Computed values

1. orthorhombic CdBa₂Te₃ (Pnma, No. 62): HSE06 with spin-orbit coupling where it matters, averaged at 300 K, over all directions ⟨mh*⟩ (HSE06) 0.66 mₑ
2. monoclinic Ta₃₂CrCa₇O₈₈ (C2, No. 5): r2SCAN theoretical density 7.59 g/cc, E_compound − E_competing phases 7 meV per atom, cohesive energy Ec 7.26 eV/atom
3. K2Se3 (Cmc21): r2SCAN+rVV10 net magnetic moment μ 0.00 Bohr magnetons per atom
4. CaLaCrMoO6 (Pc): r2SCAN bulk elastic modulus 186 GPa
5. triclinic AuGd₃O₆ (P1̄, No. 2): r2SCAN theoretical density 9.01 g/cc, E_compound − E_competing phases -13 meV per atom, cohesive energy Ec 6.14 eV/atom
6. Hg4TeSe3 (Pmn21), (100) surface: r2SCAN VBM depth below vacuum 5.25 eV
7. FeCo5Ga4 (P4/mmm): r2SCAN (remark: 87% if the elements aren't told apart) fraction of the Wulff shape covered by the predominant {hkl} family 52 %
8. orthorhombic Ga₆Fe₆Ho (Immm, No. 71), (010) facet, slab: large: learned potential, on a structure that it relaxed and DFT didn't MLIP adsorption energy of COOH at the MLIP-relaxed geometry, without DFT relaxation -0.88 eV, MLIP adsorption energy of HCOO at the MLIP-relaxed geometry, without DFT relaxation -2.51 eV, ΔΔE_ads(COOH − HCOO) (relaxed and evaluated with the same ML potential, not DFT-relaxed) 1.626 eV
9. orthorhombic PdSr₂Ge (Amm2, No. 38), point defect V_Sr⁰: r2SCAN change in total cell magnetization due to one vacancy 0.00 μ_B
10. trigonal Ta₆CN₂ (P3̄1m, No. 162): r2SCAN computed energy band gap 0.00 eV
11. monoclinic Rb₂MoO₈ (P2₁/c, No. 14): r2SCAN+rVV10 minimum splitting between the top two valence bands near the VBM 0.00 eV, smallest principal effective mass of holes 17.91 mₑ, largest principal effective mass of holes 28.88 mₑ, energy separation between the VBM and the opposite-spin valence band edge 0.00 eV, separation ΔE between the top valence band and the next lower band at the hole band edge 0.11 eV
12. h-Al₂Ti, (131) facet: r2SCAN meta-GGA (r2SCAN) adsorption energy for *H -0.85 eV
13. triclinic MoBi₁₄O₂₄ (P1, No. 1): r2SCAN (remark: without LO-TO splitting) highest-frequency Γ mode without LO–TO splitting 899 cm^-1
14. monoclinic ScAgSr₂O₄ (P2₁/c, No. 14): HSE06 computed energy band gap 3.12 eV
15. triclinic In₃Ca₈ (P1̄, No. 2): r2SCAN (remark: the magnetic order is undecided) largest local moment 0.10 μ_B, magnetization 0.02 T, magnitude of the spin polarization at the Fermi level 38 %
16. monoclinic TaS₅ (P2₁/m, No. 11): rev-vdW-DF2 net magnetic moment μ 0.00 Bohr magnetons per atom
17. hexagonal Hf₃GaN₂ (P6₃/mmc, No. 194), (0001) facet, slab: large: RPBE DFT (RPBE) adsorption energy for H* -1.181 eV
18. triclinic Zr₁₅PdO₃₂ (P1, No. 1), (311̄) facet: r2SCAN surface energy 1.22 J m-2
19. hexagonal MoZnN₂ (P6₃mc, No. 186), point defect Naᵢ: r2SCAN (remark: with the framework broken) Eb of one added Na atom -3.45 eV
20. TaIr2Zn (I4/mmm): r2SCAN theoretical density 17.67 g/cc, E_compound − E_competing phases -59 meV per atom, cohesive energy Ec 6.56 eV/atom, electronic DOS g(EF) 0.25 per eV per atom
21. half-Heusler FeTiSb, (110) facet: r2SCAN surface energy 1.52 J m-2
22. rhombohedral InCdPSe (R3m, No. 160): NEVPT2 ligand-field excitation energy to the ⁴T_1(F) state of cobalt(II) 0.724 eV, E(⁴T_1(P)) of Co²⁺ 2.28 eV
23. trigonal In₂S₃: HSE06 computed direct band gap 1.96 eV [experiment: In2S3 (β, tetragonal, spinel type, I41/amd): smallest direct gap = 2.03 eV]
24. rhombohedral AuPt (R3̄m, No. 166): r2SCAN theoretical density 19.96 g/cc, E_compound − E_competing phases 26 meV per atom, cohesive energy Ec 4.50 eV/atom, electronic DOS g(EF) 0.47 per eV per atom
25. InAsTe3 (P21/m), start: HSE06: G0W0@HSE06 min. Eg^dir (G0W0, HSE06 start) 0.54 eV, Eg^dir − Eg (HSE06+G0W0) 0.41 eV
26. monoclinic Pd₃CaGe₂ (C2/m, No. 12): r2SCAN formation energy from the elements -0.71 eV/atom
27. cubic Ir₃Fe (Pm3̄m, No. 221), (111) facet: r2SCAN WF 5.22 eV
28. monoclinic Mo₂ScO₆ (P2₁/c, No. 14): r2SCAN theoretical density 5.42 g/cc, E_compound − E_competing phases 34 meV per atom, cohesive energy Ec 6.17 eV/atom, electronic DOS g(EF) 0.29 per eV per atom
29. tetragonal SnAuZnCuSe₄ (I4̄, No. 82), (101) facet: r2SCAN+rVV10 surface energy 0.40 J m-2
30. tetragonal Fe₅GeB₂ (I4/mcm, No. 140), point defect Fᵢ: r2SCAN Eb of one added F atom 0.80 eV, effective volume of one added fluorine atom 11.4 Å³, ΔM_tot of the cell on adding one F atom 0.93 μ_B
31. triclinic Al₂Ca₃O₆ (P1, No. 1): r2SCAN bulk elastic modulus 80 GPa
32. La3Pd4 (R-3): r2SCAN+rVV10 net magnetic moment μ 0.00 Bohr magnetons per atom